| formula | system | theory | remark | work function [eV] |
|---|---|---|---|---|
| Sb3SnTe6 | Cl replacing Te (Cl(Te)) (site 3 of 6) in a sheet, 1 in 12 | r²SCAN+D3(BJ)-ATM | doubtful | 4.93 |